At the DFT-r2SCAN level, tetragonal NbMo8 (#139) (+1% isotropic strain within the (001) plane) shows an out-of-plane strain normal to (001) of -0.647 %. At the DFT-r2SCAN level, tetragonal K6ZnCdH10 (#121) (+1% isotropic strain within the (001) plane) shows an out-of-plane strain normal to (001) of -0.670 %. At the DFT-r2SCAN level, tetragonal ZrRh6Al (#123) (+1% isotropic strain within the (001) plane) shows an out-of-plane strain normal to (001) of -1.151 %. At the DFT-r2SCAN level, Sr2Ti2Sb2OF2 (I4/mmm) (+2% biaxial strain in the (001) plane) shows an out-of-plane strain normal to (001) of -2.131 %. According to DFT-r2SCAN, tetragonal Sr2ZrPt3Sb4 (#115) (+1.2% isotropic strain within the (001) plane) has an out-of-plane strain normal to (001) of -1.401 %. At the DFT-r2SCAN level, IrGa4Al (I4/mcm) (-1.2% biaxial strain in the (001) plane) shows an out-of-plane strain normal to (001) of 0.863 %. According to DFT-r2SCAN, tetragonal MgPt4PdSb (#123) (+0.75% isotropic strain within the (001) plane) has an out-of-plane strain normal to (001) of -0.891 %. At the DFT-r2SCAN level, tetragonal YTi2S4I (#123) (-3% isotropic strain within the (001) plane) shows an out-of-plane strain normal to (001) of 4.091 %. At the DFT-r2SCAN level, AgAl2S4 (P-42m) (+1.5% biaxial strain in the (001) plane) shows an out-of-plane strain normal to (001) of -1.447 %. According to DFT-PBEsol, tetragonal UIr2Ge2 (#139) (+3% isotropic strain within the (001) plane) (remark: not the ground state) has an out-of-plane strain normal to (001) of -2.335 %. At the DFT-r2SCAN level, tetragonal K3Mg2F7 (#139) (-2% isotropic strain within the (001) plane) shows an out-of-plane strain normal to (001) of 1.228 %. According to DFT-r2SCAN, BaCu2SnGe (I4mm) (+2.4% biaxial strain in the (001) plane) has an out-of-plane strain normal to (001) of -2.270 %.